Computed values

| Compound | Space group | Case | Functional | Remark | Result |
|---|---|---|---|---|---|
| Nb16CuPt | Cmmm, #65 | (010)-plane biaxial strain: +2.4%, cell clamped out of plane | r²SCAN | - | mean NN distance 2.820 angstrom; min. Pt–1NN distance 2.851 angstrom; longest center-to-vertex distance in the Pt coordination polyhedron 2.872 angstrom |
| AuCuIn2Bi4 | P3m1, #156 | (0001)-plane biaxial strain: +1%, cell clamped out of plane | r²SCAN | - | mean NN distance 2.939 angstrom; min. In–1NN distance 2.917 angstrom; longest center-to-vertex distance in the In coordination polyhedron 3.491 angstrom |
| Cs3O4F | I4/mmm, #139 | with the lattice vectors of Rb3O4F | r²SCAN | - | mean NN distance 2.054 angstrom; mean distance between the Cs site and its first-shell neighbors 2.934 angstrom |
| BaLaFeTaO6 | Cm, #8 | - | r²SCAN | doubtful | mean NN distance 2.110 angstrom; length of lattice vector a 9.872 angstrom; b-axis length 5.730 angstrom; cell length c 5.765 angstrom |
| Pb2Sn3HgTe6 | C2/m, #12 | under uniaxial strain of -2.4% in the [010] direction, other dimensions fixed | r²SCAN | - | mean NN distance 3.118 angstrom; min. Hg–1NN distance 3.103 angstrom; longest center-to-vertex distance in the Hg coordination polyhedron 3.310 angstrom |
| ZrTa6C7 | C2/m, #12 | (001)-plane biaxial strain: +3%, cell clamped out of plane | r²SCAN | - | mean NN distance 2.264 angstrom; min. Zr–1NN distance 2.336 angstrom; longest center-to-vertex distance in the Zr coordination polyhedron 2.363 angstrom |
| Na4Cd4P2BiSb | Pm, #6 | under +3.38% shear between [100] and [010] | GGA-PBEsol | - | mean NN distance 2.775 angstrom; min. Bi–1NN distance 2.932 angstrom; longest center-to-vertex distance in the Bi coordination polyhedron 3.035 angstrom |
| MgScAg2 | P4/mmm | on the lattice of MgYAg2 | r²SCAN | - | mean NN distance 3.001 angstrom; ⟨dNN⟩ (Sc site, 14-fold coordination) 3.199 angstrom |
| CaLaAuCd | F-43m, #216 | with the lattice vectors of CaLaAuZn | GGA-PBEsol | - | mean NN distance 3.164 angstrom; ⟨dNN⟩ (Cd site, 8-fold coordination) 3.164 angstrom |
| Ti3SnSe3Te5 | P3m1, #156 | with the lattice vectors of Ti3VSe3Te5 | r2SCAN+rVV10 | - | mean NN distance 2.711 angstrom; ⟨dNN⟩ (Sn site, 6-fold coordination) 2.878 angstrom |
| WMoIr2Co4 | Amm2, #38 | (001)-plane biaxial strain: +1%, cell clamped out of plane | GGA-PBEsol | - | mean NN distance 2.555 angstrom; min. Ir–1NN distance 2.565 angstrom; longest center-to-vertex distance in the Ir coordination polyhedron 2.725 angstrom |
| YNiCu | Pmma, #51 | (100)-plane biaxial strain: +2%, cell clamped out of plane | r²SCAN | - | mean NN distance 2.557 angstrom; min. Y–1NN distance 2.956 angstrom; longest center-to-vertex distance in the Y coordination polyhedron 3.215 angstrom |
| AuCu2GaS4 | I-42m, #121 | (001)-plane biaxial strain: +2%, cell clamped out of plane | r²SCAN | - | mean NN distance 2.328 angstrom; min. Ga–1NN distance 2.309 angstrom; longest center-to-vertex distance in the Ga coordination polyhedron 2.309 angstrom |
| NiHgC6N6 | Fm-3m, #225 | with the lattice vectors of NiZnC6N6 | GGA-PBEsol | - | mean NN distance 1.271 angstrom; ⟨dNN⟩ (Hg site, 6-fold coordination) 2.190 angstrom |
| Ba3NiRu2Ir3As6 | F222, #22 | (100)-plane biaxial strain: +2.4%, cell clamped out of plane | r²SCAN | - | mean NN distance 2.648 angstrom; min. Ir–1NN distance 2.440 angstrom; longest center-to-vertex distance in the Ir coordination polyhedron 2.445 angstrom |
| BiNS2F6 | Cmmm | +1.5% shear strain between [100] and [010] | HSE06+D3 | - | mean NN distance 1.840 angstrom; min. F–1NN distance 1.990 angstrom; longest center-to-vertex distance in the F coordination polyhedron 2.004 angstrom |
| Pt5Cu7 | Cmmm, #65 | with the lattice vectors of Ni5Cu7 | GGA-PBEsol | - | mean NN distance 2.395 angstrom; ⟨dNN⟩ (Pt site, 12-fold coordination) 2.514 angstrom |
| MoPtGa | Cmmm, #65 | under uniaxial strain of +2% in the [100] direction, other dimensions fixed | r²SCAN | - | mean NN distance 2.618 angstrom; min. Mo–1NN distance 2.529 angstrom; longest center-to-vertex distance in the Mo coordination polyhedron 2.943 angstrom |
| Ba2Fe2O5 | P4/mmm, #123 | udud magnetic order | GGA-PBEsol | - | mean NN distance 2.105 angstrom |
| m-ZrO2 | - | under +4.5% shear between [010] and [100] | HSE | - | mean NN distance 2.077 angstrom; min. Zr–1NN distance 2.016 angstrom; longest center-to-vertex distance in the Zr coordination polyhedron 2.305 angstrom |
| Pb2SnZnSe4 | P4/mmm, #123 | with the lattice vectors of Pb2SnZnS4 | r²SCAN | - | mean NN distance 2.742 angstrom; mean distance between the Se site and its first-shell neighbors 2.849 angstrom |
| Fe3PtNi2 | Cmmm, #65 | under +1.2% shear between [001] and [100] | GGA-PBEsol | - | mean NN distance 2.491 angstrom; min. Fe–1NN distance 2.456 angstrom; longest center-to-vertex distance in the Fe coordination polyhedron 2.587 angstrom |
| CaSbO3 | R-3 | +3% shear strain between [11-20] and [0001] | HSE | - | mean NN distance 2.085 angstrom; min. Ca–1NN distance 2.314 angstrom; longest center-to-vertex distance in the Ca coordination polyhedron 2.591 angstrom |
| Ba2Cu4Sn3Bi | P-4m2 | +2% biaxial strain in the (100) plane, other dimensions held | r²SCAN | - | mean NN distance 2.890 angstrom; min. Ba–1NN distance 3.530 angstrom; longest center-to-vertex distance in the Ba coordination polyhedron 3.938 angstrom |